DFT results

At the MGGAC level, CsIrSe2 (R3m) shows a calculated band-gap energy of 1.9 eV.
At the PBEsol level, aluminum thiophosphate (I-4) (biaxially strained by +1.5% in the (001) plane, cell otherwise fixed) shows a calculated band-gap energy of 2.2 eV.
According to DD-RSH-CAM, Ba2SrWO6 (C2/m) has a calculated band-gap energy of 5.6 eV.
At the rVV10 level, Bi4S4I3Cl (Cm) shows a calculated band-gap energy of 1.4 eV.
According to HSE06, Sc3Se2S (Immm) (+1% uniaxial strain along [001]) has a calculated band-gap energy of 0.0 eV.
According to evGW0@PBEsol, Te2Se (P63mc) has a calculated band-gap energy of 0.7 eV.
According to HSE06, BeMn3Se4 (R3m) (remark: not the ground state) has a calculated band-gap energy of 1.8 eV.
According to DD-r²SCANH, BaCuO4 (P-1) has a calculated band-gap energy of 2.6 eV.